Simulation summary

Si4O5N2 on Si(001), Si dangling bond (backed by three Si, a model of the Pb1 centre) near the interface, 1.0 Å into the Si from interface 2, total charge 0, reaction: among the atoms of Si-F + H2O, a step that breaks Si-F and Si-O and forms Si-O and Si-F
functional: HSE06
remark: one path at one site in one model; a more direct path may be much lower; not checked against measurements
transition-state energy relative to the isolated neutral passivated site and gas-phase H2O: 2.31 eV